removal of one Cl from adsorbed cyclopentadienyltitanium trichloride by Al(CH3)2* to give CpTiCl2* and Al(CH3)2Cl* on Al-terminated Al3Ti(110) by harmonic transition-state theory on RPBE//rev-vdW-DF2 (remark: an adsorbate has partly split; further bonds break past the saddle) => log10 of the reverse rate coefficient in s⁻¹ per surface site at 300 °C, for unit coverages of the reacting species 4.2
surface dissociation step AlH2* + * → AlH* + H* on Al/Co-terminated CoAl(110) by harmonic transition-state theory on optB88-vdW//rev-vdW-DF2 (remark: the same calculation in rev-vdW-DF2 missed its lab check on barriers) => log10 of the reverse rate coefficient in s⁻¹ per surface site at 300 °C, for unit coverages of the reacting species 12.1
Al(CH3)3Cl* dissociation to Al(CH3)3* + Cl* at the (0001) surface of ruthenium by harmonic transition-state theory on optB88-vdW//rev-vdW-DF2 (remark: the same calculation in rev-vdW-DF2 missed its lab check on barriers; the barrier may be far too high, as the path may not begin at the reactant's lowest pose; further bonds break past the saddle) => log10 of the reverse rate coefficient in s⁻¹ per surface site at 300 °C, for unit coverages of the reacting species 4.3
I atom transfer from adsorbed SiH3I to the Si-terminated TaSi2(10-12) surface, leaving SiH3* by harmonic transition-state theory on optB88-vdW//rev-vdW-DF2 (remark: the same calculation in rev-vdW-DF2 missed its lab check on barriers; the surface itself rearranges; it probably has a faster way to split; the saddle is mainly another motion than the bond's breaking) => log10 of the reverse rate coefficient in s⁻¹ per surface site at 300 °C, for unit coverages of the reacting species 0.1
dissociation of adsorbed Mo(PF3)6 into adsorbed Mo(PF3)5 and PF3 on Si-terminated hexagonal MoSi2(10-11) by harmonic transition-state theory on RPBE//rev-vdW-DF2 => log10 of the reverse rate coefficient in s⁻¹ per surface site at 300 °C, for unit coverages of the reacting species 6.3, log10 of the reactive sticking probability at 300 °C -21.1
N2H4* + F* → NH2NH* + HF* step on the (110) surface of Mo by harmonic transition-state theory on rev-vdW-DF2 (remark: this method missed its lab check on barriers) => log10 of the reverse rate coefficient in s⁻¹ per surface site at 300 °C, for unit coverages of the reacting species 8.6
reaction Ru(cyclo[C(CHCH3)CHCHCHCH])(EtCp)* → Ru(EtCp)* + cyclo[C(CHCH3)CHCHCHCH]* on Al-terminated RuAl(100) by harmonic transition-state theory on optB88-vdW//rev-vdW-DF2 (remark: the same calculation in rev-vdW-DF2 missed its lab check on barriers) => log10 of the reverse rate coefficient in s⁻¹ per surface site at 300 °C, for unit coverages of the reacting species 0.9
reaction TiCpCl3* → TiCl3* + (Cp)* on Si-terminated C54-TiSi2(111) by harmonic transition-state theory on r2SCAN+rVV10//rev-vdW-DF2 (remark: the same calculation in rev-vdW-DF2 missed its lab check on barriers; the surface itself rearranges; DFT didn't follow the whole path) => log10 of the reverse rate coefficient in s⁻¹ per surface site at 300 °C, for unit coverages of the reacting species 5.0
CCCC* dissociation into CCC* and C* on the Si-terminated NbSi2(10-12) surface by harmonic transition-state theory on rev-vdW-DF2 (remark: this method missed its lab check on barriers; the surface itself rearranges; a lower minimum than the products' lies just after the saddle) => log10 of the reverse rate coefficient in s⁻¹ per surface site at 300 °C, for unit coverages of the reacting species 3.0
reaction SiCl2OCH(CH2N(CH3)2)(CH3)* → dmap* + SiCl2* on Ni/Si-terminated NiSi(010) (axes b < a < c), dmap: 1-dimethylamino-2-propoxide by harmonic transition-state theory on rev-vdW-DF2 (remark: this method missed its lab check on barriers) => log10 of the reverse rate coefficient in s⁻¹ per surface site at 300 °C, for unit coverages of the reacting species 5.6
reaction Al(MeCp)I* → AlI* + (MeCp)* on Al/Sc-terminated Al3Sc(111) by harmonic transition-state theory on r2SCAN+rVV10//rev-vdW-DF2 (remark: the same calculation in rev-vdW-DF2 missed its lab check on barriers) => log10 of the reverse rate coefficient in s⁻¹ per surface site at 300 °C, for unit coverages of the reacting species 6.5
the reaction SiH3N(C(CH3)(NCH3))(CH3)* → SiH2N(C(CH3)(NCH3))(CH3)* + H* on Ir(111) by harmonic transition-state theory on r2SCAN+rVV10//rev-vdW-DF2 (remark: the same calculation in rev-vdW-DF2 missed its lab check on barriers; it probably has a faster way to split; no saddle, as the path falls straight to the products; a reactant or product has no intact minimum; further bonds break past the saddle) => log10 of the reverse rate coefficient in s⁻¹ per surface site at 300 °C, for unit coverages of the reacting species 13.1
reaction NiCl* → Ni* + Cl* on Al/Ni-terminated NiAl(110) precovered with 6.4 CH per nm², A = 0.94 nm² by harmonic transition-state theory on RPBE//rev-vdW-DF2 (remark: the layer rearranges into a lower form than its reference; the surface itself rearranges; the layer has a lower arrangement that the search missed; counts from the reactant's rearranged layer) => log10 of the reverse rate coefficient in s⁻¹ per surface site at 300 °C, for unit coverages of the reacting species 7.1
surface reaction AlH3(ads) + CuI(ads) → AlH3I(ads) + Cu(ads) on Al-terminated θ-CuAl2(001) by harmonic transition-state theory on optB88-vdW//rev-vdW-DF2 (remark: the same calculation in rev-vdW-DF2 missed its lab check on barriers; the surface itself rearranges) => log10 of the reverse rate coefficient in s⁻¹ per surface site at 300 °C, for unit coverages of the reacting species 9.6
reaction Ti(N(CH3)2)2Cl* + AlH(CH3)2Cl* → TiH(N(CH3)2)2Cl* + Al(CH3)2Cl* on Al-terminated γ-TiAl(110) by harmonic transition-state theory on rev-vdW-DF2 (remark: this method missed its lab check on barriers; the barrier may be far too high, as the path may not begin at the reactant's lowest pose) => log10 of the reverse rate coefficient in s⁻¹ per surface site at 300 °C, for unit coverages of the reacting species 1.3
the reaction TiI4* → TiI3* + I* on N/Ti-terminated TiN(100) by harmonic transition-state theory on r2SCAN+rVV10//rev-vdW-DF2 (remark: the same calculation in rev-vdW-DF2 missed its lab check on barriers; DFT didn't follow the whole path) => log10 of the reverse rate coefficient in s⁻¹ per surface site at 300 °C, for unit coverages of the reacting species -0.5, log10 of the reactive sticking probability at 300 °C 0.0